First-principles data

Task: estimate the PBEsol ΔSCF on HSE06 geometries result for a Si atom (bonded to 2 H at 1.48 to 1.50 Å and 2 Si at 2.33 to 2.34 Å; bonded to the added H; 0.1 Å into the Si from the interface) at interstitial H (charge -1; 1.3 Å into the amorphous SiO2 from the interface) in a stack of SiO₂-on-silicon system with (110) substrate orientation (remark: atoms' shifts narrowly missed their lab check; one small model of the interface; the frozen core made Si's shifts 12% too large in test molecules).
Answer: Si 2p binding energy shift with respect to the average in the interior of defect-free silicon -0.45 eV, ΔE_init(Si 2p) relative to the mean binding energy inside the defect-free Si -0.96 eV and contribution of final-state effects to ΔEB(Si 2p), measured from the mean EB inside the Si without the defect 0.51 eV

Q: What does HSE06 ΔSCF give for a Si atom (bonded to 4 O at 1.59 to 1.72 Å; 3.8 Å from the defect's centre; 1.7 Å into the amorphous SiO2 from the interface) at an O vacancy with added H (charge +3; 0.9 Å into the amorphous HfO2 from the interface) in a stack of a-HfO₂/a-SiO₂ stack (remark: atoms' shifts narrowly missed their lab check; one small model of the interface; includes a wider rearrangement of the stack; atoms move off their sites; the passivant doesn't stay bonded at the defect; the frozen core made Si's shifts 12% too large in test molecules)?
A: The Si 2p core-level shift (CLS) referenced to the same atom in the defect-free cell is 1.77 eV.